Calculated properties

| Compound | Space group | System | Theory | Remark | Isotropic hyperfine parameter a(⁶⁹Ga) [MHz] | b(⁶⁹Ga) (axial hf term, A∥ = a + 2b) [MHz] |
|---|---|---|---|---|---|---|
| zinc blende GaP | No. 216 | substitutional Cr impurity at the Ga site, charge -2, spin 5/2, about Td symmetry, nucleus: Ga with 4 P at 2.31 to 2.38 Å, 3.83 Å from the atom with the most spin, mean of 12 alike | PBEsol on HSE06 geometries | the isotropic part lacks core polarization | 40.4 | 0.56 |
| wurtzite GaN | No. 186 | substitutional Ca impurity at the Ga site paired with a substitutional Sc impurity at the Ga site, charge 0, spin 1/2, about C1 symmetry, nucleus: Ga with 4 N at 1.93 to 1.95 Å, 3.36 Å from the atom with the most spin | r2SCAN on HSE06 geometries | the isotropic part lacks core polarization; in a test radical the isotropic part was over 25% off the all-electron value | -15.5 | 0.56 |
| zinc blende GaAs | - | Ga on the As site paired with Ga on the As site, charge +1, spin 1/2, about Cs symmetry, nucleus: Ga with 4 Ga at 2.56 to 2.91 Å, part of the defect and with the most spin | hybrid DFT (HSE06) | the ground state is unsure; the isotropic part lacks core polarization | -184 | 81.2 |
| β-Ga2O3 | No. 12 | substitutional Mo impurity at the Ga site, charge 0, spin 3/2, on the Ga site with 6 O at a mean 2.00 Å, about Cs symmetry, nucleus: Ga with 4 O at 1.83 to 1.87 Å, 3.43 Å from the atom with the most spin, mean of 2 alike | r2SCAN on HSE06 geometries | the isotropic part lacks core polarization; in a test radical the isotropic part was over 25% off the all-electron value | 15.9 | 0.68 |